First-principles data

Crystal	Space group	System	Theory	Remark	Result	experimental value
LaPd2P2	I4/mmm	-	DFT-LDA	doubtful: it includes the strain energy of another functional's geometry	formation energy from the elements -1.06 eV atom⁻¹	-
ScGe2SbTe5	P3m1, trigonal	-	DFT-LDA	-	calculated smallest direct gap 0.443 eV	-
ordered Mg1.5Cd1.5As2	P-42m, tetragonal	-	DFT (PBEsol)	-	crystallographic density D_x 4.850 g cm⁻³; average nearest-neighbor distance 2.685 Å; a 6.275 Å; c-axis lattice parameter 6.172 Å; average As-site bond length (6 nearest neighbors) 2.703 Å	-
La2YTaO7	Cmmm	-	SevenNet-0+D3(BJ) (machine-learned potential)	-	formation energy from the elements -3.42 eV atom⁻¹	-
HfGeSi2O8	I-4m2, tetragonal	-3% equibiaxial strain in (001)	DFT (PBEsol)	-	(001) out-of-plane strain 2.495 %	-
ordered Hf0.5Ti0.5O2	P21, monoclinic	-0.8% equibiaxial strain in (001)	PET-OMat-S (machine-learned potential)	-	strain-induced change in total energy 1.630 meV per atom; mean in-plane stress (negative in compression) -3.104 GPa	-
Mg2CeLa	Fm-3m, cubic	(001) plane strained biaxially by +1%, remaining dimensions unchanged	DFT (PBEsol)	-	net magnetization 0.23 Bohr magnetons per atom	-
TiPdSi2	P21/m	+1.6% biaxial strain in the (100) plane	revPBE	-	electronic DOS in a window of about ±0.2 eV centered on the Fermi energy 0.351 states/eV per atom	-
In3Al2GaP3As3	Cm	-1% uniaxial strain along [001]	DFT (PBEsol)	-	average electron effective mass 0.07 mₑ	-
Hg3Mg3SeTe5	P3m1, trigonal	-	HSE06 hybrid DFT	-	calculated band gap 0.96 eV	-
RbCa4AsO3	P-6m2, hexagonal	ε_[0001] = +1.6%, uniaxial	DFT (PBE)	-	volume 25.4 Å³/atom	-
Ge2OS	P-4m2, tetragonal	-	DFT-LDA	-	calculated band gap 0.00 eV	-
KBiSn2O6	P4/mmm	-	DFT (PBEsol)	-	formation energy from the elements -1.58 eV atom⁻¹	-
WCr3N4	P-6m2, hexagonal	-2.4% equibiaxial strain in (11-20)	DFT (PBE)	doubtful	electronic DOS in a window of about ±0.2 eV centered on the Fermi energy 0.648 states/eV per atom; strain-induced change in total energy 25.68 meV per atom; mean in-plane stress (negative in compression) -19.84 GPa	-
CuGaW2O8	P2	-2.4% uniaxial strain along [001]	r2SCAN+D3(BJ)	-	strain-induced change in total energy 4.561 meV per atom; axial stress under uniaxial loading (tensile positive) -5.670 GPa	-
MoReSe4	-	two-dimensional structure	rev-vdW-DF2	-	electron work function 4.52 eV	-
ordered Sn0.25Si0.75C	Amm2, orthorhombic	+1.6% uniaxial deformation along [100], cell otherwise fixed	GFN1-xTB (tight binding)	-	m_h* (harmonic average over directions) 0.826 mₑ; strain-induced change in total energy 3.695 meV per atom; axial stress under uniaxial loading (tensile positive) 6.279 GPa	-
ordered Si0.5Sn0.5	P63/mmc, hexagonal	-	revTPSS	doubtful: it includes the strain energy of another functional's geometry	total-energy difference E − E_P-3m1 56.51 meV per atom	-
KVSO6	P212121, orthorhombic	-	DFT-LDA	-	distance from vanadium to the furthest atom in its first coordination sphere 1.784 Å	-
MgCdZn8O10	P3m1, trigonal	+2% uniaxial deformation along [1-100], cell otherwise fixed	vdW-DF-C09	-	calculated band gap 0.31 eV	-
TlI	-	two-dimensional structure, biaxially strained in plane by +4.5%	SCAN	-	VBM depth below vacuum 5.83 eV	-
InBNSb	R3m, rhombohedral	using the InBNAs cell parameters	DFT-LDA	-	calculated band gap 0.00 eV	-
MnS	P63/mmc, hexagonal	-	DFT (PBEsol)	not the ground state	crystallographic density D_x 5.818 g cm⁻³; average nearest-neighbor distance 2.320 Å; a 3.172 Å; c-axis lattice parameter 5.698 Å; average Mn-site bond length (6 nearest neighbors) 2.320 Å	MnS (Fm-3m): density = 4 g/cm³ (green form)
Y3C2Br	P-3m1, trigonal	+1.5% equibiaxial strain in (0001)	DFT-LDA	-	lowest optical-branch frequency at the BZ center (negative for an imaginary mode) -128.3 cm⁻¹	-
ordered Zn0.5Cd0.5O	P4/mmm, tetragonal	under 3 GPa	DFT (PBEsol)	-	relative volume change -1.764 %	-
Ge6SSe2Te3	C2/m	-	mBJ	-	calculated smallest direct gap 0.501 eV	-
corundum V2O3	R-3c, rhombohedral	under 15 GPa	revPBE	-	electronic density of states at the Fermi level N(E_F) 0.163 states/eV per atom; near-E_F spin polarization 2.89 %; maximum local spin moment 0.878 μB	V2O3 (R-3c) at ambient pressure: ordered moment = 1.2 μB (for V)
AlB2P2As	Imm2, orthorhombic	ε_[010] = -2%, uniaxial	HSE06@PBE	doubtful: the step to a band edge, which was taken from another method's bands, may not hold here	calculated band gap 1.00 eV	-
hexagonal Na3Sb	-	-	GW (G0W0@PBE)	-	calculated smallest direct gap 1.018 eV	band gap = 1.1 eV (hexagonal, n-type photocathode)
CoNiGeSi	Pm, monoclinic	-1% equibiaxial strain in (001)	DFT (PBE)	-	electronic DOS in a window of about ±0.4 eV centered on the Fermi energy 0.416 states/eV per atom; strain-induced change in total energy 2.064 meV per atom; mean in-plane stress (negative in compression) -2.649 GPa	-
YPbPI2	P-6m2, hexagonal	-	r2SCAN meta-GGA	doubtful: it includes the strain energy of another functional's geometry	formation energy from the elements -0.73 eV atom⁻¹	-
ordered Si0.5Ge0.5	I212121, orthorhombic	-	r2SCAN meta-GGA	-	formation energy from the elements 0.01 eV atom⁻¹	-